Calculated properties

r2SCAN meta-GGA run on tetragonal Ba2SrCaPt (space group P4/mmm) finished: Ba-5d N(E_F) per eV per Ba atom = 0.75, Sr-4d N(E_F) per eV per Sr atom = 0.89, Ca-3d N(E_F) per eV per Ca atom = 0.27, Pt-5d N(E_F) per eV per Pt atom = 0.060